Within r²SCAN, a free-standing 3.11 nm thick (110) film of CuAl2 [I4/mcm] (29 atomic layers, both faces Al-terminated and cut 1.35 Å above the next Al layer, with 4.9 F atoms/nm² adsorbed in an ordered layer on the top face) (remark: not checked against measurements) is found to have a [E(slab + n F) − E(slab) − (n/2) E(F2)]/n without ZPE of -4.85 eV.
An isolated 1.19 nm thick (0001) slab of cobalt (Co) [P6_3/mmc] (6 atomic planes, ordered array of 9.6 F adatoms per nm² on the upper surface) was studied in RPBE on rescaled PBEsol geometries (remark: not checked against measurements), where its [E(slab + n F) − E(slab) − (n/2) E(F2)]/n without ZPE equals -2.81 eV.